DFT results

monoclinic Y3Co7Ni2 (C2/m), neutral Co vacancy (6-fold site), 36 atoms per supercell by r²SCAN -> near-Fermi-level density of states (DOS, window half-width ≈ 0.4 eV) 0.903 states/eV per atom, spin polarization ratio near the Fermi energy -56.38 %, total spin moment ms of the cell 27.37 μ_B, largest atomic spin magnetic moment 1.710 μ_B
orthorhombic BaSrCdAs2 (Cmc21), substitutional Si on the As site (6-fold site), substituted fraction x = 1/12 by HSE -> calculated maximum gap around the Fermi energy 1.057 eV, calculated gap between the highest occupied and lowest unoccupied levels 0.000 eV
hexagonal Nb2RuCo3 (P63/mmc) by GGA-PBEsol -> transverse elastic wave velocity in the polycrystal 3.197 km s⁻¹, elastic Debye temperature θD 454.5 K
trigonal TaWS2Se2 (P3m1), neutral Se-on-W antisite defect, 24 atoms per supercell by rev-vdW-DF2 -> near-Fermi-level density of states (DOS, window half-width ≈ 0.4 eV) 0.509 states/eV per atom